amorphous SiO2 with 4.1 OH/nm², reaction [C2H5O]* + MoOCl4 → Cl* + [C2H5O]MoOCl3 at a full inhibitor layer of ethanol (bound by EtOH + OH* → C2H5O* + H2O; 3.4 per nm²), less one molecule per cell,, 1.45 nm² supercell, gas pressure 10 Pa / transition-state theory on ωB97M-V//r2SCAN+rVV10 (remark: not checked against measurements; one patch of a glass that a learned potential made; the slab has a lower form; with estimated vibrations) / log10 of the rate constant of the reaction from the adsorbed state in s⁻¹ (400 °C) 2.4